DFT results

[PBEsol on r²SCAN+rVV10 geometries] shorted capacitor of tetragonal (P42/nmc) Hf0.5Zr0.5O2 (100) between RuAl(110) electrodes, 8 cation planes thick, ordered alloy, clamped to the polar phase's lattice, pseudocubic indices, fourfold axis in the plane along the polar phase's long axis, CsCl-type RuAl strained to fit the film, abrupt single-domain model (remark: the same calculation in HSE06 missed its lab check): electron barrier (mean of both interfaces) = 1.06 eV, hole barrier (mean of both interfaces) = 3.20 eV
[RPBE on r²SCAN+rVV10 geometries] hexagonal wurtzite Al0.86B0.14N(0001) slab between the N-terminated (111) surfaces of two TaN electrodes shorted together, 8 cation planes thick, ordered alloy with zigzag chains of the rarer cation, rock-salt TaN strained to fit the film, single domain (remark: the same calculation in HSE06 missed its lab check; an electrode reconstructed; an interface reacted): electron barrier (interface that the polarization points away from) = 2.89 eV, electron barrier (interface that the polarization points toward) = 3.50 eV, hole barrier (interface that the polarization points away from) = 1.72 eV, hole barrier (interface that the polarization points toward) = 1.11 eV